Calculated properties

[HSE] O vacancy with 2 Y substituting for 2 adjacent Hf near the monoclinic HfO2(001)/amorphous SiO2 interface, 0.7 Å inside the m-HfO2 layer, measured from interface 1 (remark: one site in one model; one charge is only metastable; this method missed its lab check): height of the -1/-2 charge-state transition level above the valence band maximum of monoclinic HfO2 = 5.87 eV